formula & space group & theory & remark & mixing energy relative to HfZrTi4 and HfTaTi4 in the Immm structure [meV atom⁻¹] \\
\hline
Hf2TaTi8Zr & C2/m, no. 12 & r2SCAN+SOC & doubtful: it includes the strain energy of another functional's geometry & 4.179 \\